crystal  space group  case  method  remark  γ_surf [J/m2]
Pb3CdSnS5  R3m  (11-20) surface, 8.2 Å film  vdW-DF2  doubtful: it includes the strain energy of another functional's geometry  0.23
PtSn4-type IrSn4  -  (010)-oriented surface, 17.2 Å thick layer  GGA-PBEsol  -  0.70
KRhTe2  R3m  (11-20)-oriented surface, 8.2 Å thick layer  HSE  doubtful: it includes the strain energy of another functional's geometry  0.52
LaPdGa  P-62m  (10-10) surface, 12.4 Å film  HSE  doubtful: it includes the strain energy of another functional's geometry  1.09
LaIrAl3  I4mm  (100)-oriented surface, 4.3 Å thick layer  r²SCAN  -  1.34
Pd3In2As  Cmc21  (100)-oriented surface, 5.8 Å thick layer  BEEF-vdW  doubtful: it includes the strain energy of another functional's geometry  0.81
Zr2ZnN  R-3m  (11-20)-oriented surface, 8.1 Å thick layer  GGA-PBEsol  -  2.01
AuInSb  P3m1  (11-20) surface, 8.1 Å film  r²SCAN  -  0.62
YPd7Si2  I4/mmm  (100) surface, 4.0 Å film  HSE12  doubtful: it includes the strain energy of another functional's geometry  1.51
Pb7S3Se4  C2/m  (100)-oriented surface, 8.6 Å thick layer  GGA-PBEsol  -  0.47
ZrPS  P4/nmm  (100)-oriented surface, 3.6 Å thick layer  GGA-PBEsol  -  0.91
IrRhZnSi  F-43m  (110) surface, 10.4 Å film  HSEsol  doubtful: it includes the strain energy of another functional's geometry  1.60
Ti6Bi2P  P-62m  (10-10) surface, 18.8 Å film  HSE  doubtful: it includes the strain energy of another functional's geometry  1.21
Pd2AuBi  Fm-3m  (110)-oriented surface, 7.0 Å thick layer  SCAN+rVV10  doubtful: it includes the strain energy of another functional's geometry  1.02
Fe4Pd4Ni  I4/mmm  (110) surface, 11.4 Å film  PET-OMat-S (machine-learned potential)  -  1.99
RhSnTe  P21/c  (010)-oriented surface, 9.9 Å thick layer  HISS+SOC  doubtful: it includes the strain energy of another functional's geometry  1.18